DFT results

PBE run on HfTaSi2 (Immm), on the lattice of TiTaSi2 finished: density of electronic states g(E) within roughly 0.2 eV on either side of the Fermi level = 0.395 states/eV per atom, Fermi velocity averaged over the Fermi surface = 6.855 10⁵ m/s
LDA run on ScAuCdAl (F-43m) finished: density of electronic states g(E) within roughly 0.2 eV on either side of the Fermi level = 0.334 states/eV per atom, Fermi velocity averaged over the Fermi surface = 7.083 10⁵ m/s
PW91 run on Ru-Ir compound RuIr (R-3m, No. 166) finished: density of electronic states g(E) within roughly 0.2 eV on either side of the Fermi level = 0.916 states/eV per atom, Fermi velocity averaged over the Fermi surface = 6.494 10⁵ m/s
LDA run on PdSi (palladium monosilicide) (P63/mmc, No. 194) finished: density of electronic states g(E) within roughly 0.2 eV on either side of the Fermi level = 0.449 states/eV per atom, Fermi velocity averaged over the Fermi surface = 7.257 10⁵ m/s, total-energy difference E − E_P213 = -21.63 meV/atom
LDA (VWN) run on hafnium tungsten carbide Hf4WC5 (R-3m, No. 166) finished: density of electronic states g(E) within roughly 0.2 eV on either side of the Fermi level = 0.212 states/eV per atom
AM05 run on zirconium titanium nitride ZrTi4N5 (R-3m, No. 166) finished: density of electronic states g(E) within roughly 0.2 eV on either side of the Fermi level = 0.415 states/eV per atom
PBE run on Al-Nb compound AlNb2 (P63/mmc, No. 194) finished: density of electronic states g(E) within roughly 0.2 eV on either side of the Fermi level = 0.739 states/eV per atom
LDA run on rock-salt CdTe (Fm-3m), on the lattice of HgTe finished: density of electronic states g(E) within roughly 0.2 eV on either side of the Fermi level = 0.432 states/eV per atom, Fermi velocity averaged over the Fermi surface = 5.961 10⁵ m/s, G_VRH = 26.61 GPa, VRH Young's modulus = 70.32 GPa, elastic tensor component C12 = 33.62 GPa, elastic tensor component C44 = 17.58 GPa [measured: unstrained CdTe (F-43m): shear modulus 13.9 GPa (polycrystal); unstrained CdTe (zincblende, F-43m): Young's modulus 37 GPa]